NiCaSi₂ (#63), (100) facet, non-spin-polarized
functional: r²SCAN
work function φ: 3.6 eV

PtIrSi₃ (#164), (0001) facet
functional: r²SCAN
work function φ: 4.2 eV

CaNiGe (Pnma), (001) surface, no spin
functional: r²SCAN
work function φ: 3.0 eV

In₉Lu₆Cs₂ (#65), (001) facet
functional: PBE
work function φ: 1.4 eV

auricupride (AuCu₃), (111) facet
functional: PBE
work function φ: 4.9 eV

MgDySi (#62), (001) facet
functional: r²SCAN
work function φ: 3.7 eV

SrPtSi (P213), (110) surface
functional: r²SCAN
work function φ: 2.5 eV

AcRh2 (Fd-3m), (111) surface
functional: r²SCAN
work function φ: 2.7 eV

BaTaN2 (R-3m), (10-14) surface
functional: PBE
work function φ: 1.7 eV

In₂Hg₇Te₁₀ (#115), (001) facet
functional: PBE
work function φ: 5.1 eV

VMo (P4/nmm), (110) surface
functional: PBE
work function φ: 4.6 eV

AlB2-type Ni₂Th, (101̄1) facet, non-spin-polarized
functional: PBE
work function φ: 3.4 eV

ScNiSi3 (Cmmm), (151) surface, no spin
functional: r²SCAN
work function φ: 4.5 eV

Ta5As4 (I4/m), (110) surface
functional: r²SCAN
work function φ: 4.0 eV

SrLi₂Ge (#59), (011) facet
functional: PBE
work function φ: 2.2 eV

RhTh (#221), (110) facet
functional: r²SCAN+rVV10
work function φ: 3.0 eV